Crystal, Space group, System, Functional, Remark, Result
zirconium disulfide, "R3̄m, rhombohedral", -, DD-PBE0, -, calculated minimum vertical band gap 2.247 eV
CuPt-ordered In₀.₅Ga₀.₅P, -, "+3% biaxial strain in the (10-10) plane, other dimensions held", BEEF-vdW, -, strain-induced change in total energy 19.21 meV per atom; average in-plane stress (tensile positive) 4.090 GPa
Hf2ZrSe5Te, Cm, -, r2SCAN+rVV10, doubtful: it includes the strain energy of another functional's geometry, ΔEf -1.46 eV per atom
Ag2CuSn, Amm2, -, r²SCAN, doubtful, mean Fermi speed 10.78 10⁵ m/s